Formula & Space group & Case & Functional & Remark & Result \\
\hline
2H-MoSe₂:C (P63/mmc, [C] = 6.7×10²⁰ cm⁻³, 2.08% of Se sites) & - & bulk layered crystal, periodic array of neutral dopants, at the undoped r2SCAN+rVV10 lattice, no spin-orbit coupling & r²SCAN on r²SCAN+rVV10 geometries & not checked against measurements & calculated mean energy of the in-gap dopant band (VBM = 0) 0.76 eV; calculated lowest energy of the dopant-induced band in the gap, referenced to the top of the valence band 0.73 eV; calculated in-gap impurity band top (VBM = 0) 0.81 eV; filling fraction of the dopant-induced band in the gap 0.0 %; in-gap IB weight on C 15 %; weight of the in-gap impurity band on the neighbors of C 11 % \\
HfZrO₄ (hafnium zirconate) & Pc & W–Al defect pair (WHf–AlHf), polar orthorhombic phase, Hf and Zr in alternate (001) planes, charge -1, spin 1, about C1 symmetry, nucleus: W with 7 O at 1.98 to 2.31 Å, part of the defect and with the most spin & DD-PBE0 on HSE06 geometries & transition-metal guests' couplings missed their lab check; the orbital term is left out, and may be large; the isotropic part lacks core polarization & b(¹⁸³W) (hyperfine tensor with A∥ = a + 2b) 10.0 MHz \\
a-InGaZnO (In:Ga:Zn = 5:1:3) & - & O atom (bonded to 4 In; 3.09 Å from the defect) at an O vacancy holding two H (charge +2; as one H on metal and a hydroxyl; the missing O was bonded to 2 In and 2 Zn; nearest metals In at 1.9 Å, Zn at 2.1 Å, Zn at 2.2 Å, In at 2.6 Å and Zn at 3.7 Å) & DFT-r2SCAN & not checked against measurements; a learned potential made the glass; without the cell's charged background, about 0.2 eV higher per unit of positive charge; with the core hole its sign may differ & initial-state O 1s core-level binding energy shift relative to the O average in the defect-free film 0.36 eV; initial-state O 1s core-level binding energy shift relative to the same atom in the defect-free structure 0.15 eV \\
cubic yttrium(III) oxide & - & O–Si defect pair (Oᵢ–Si_Y), charge -1, C1 symmetry, local vibrational mode: the highest of 5 found about its light atoms, mainly a stretch of Si-O & DFT-r2SCAN & its lab check passed, but had no case like this & isotopic shift Δν in the harmonic approximation (³⁰Si relative to ²⁸Si at the Si atom of the defect) -8.3 cm^-1; ν_harm(¹⁸O) − ν_harm(¹⁶O) for isotopic substitution of the defect O -34.6 cm^-1 \\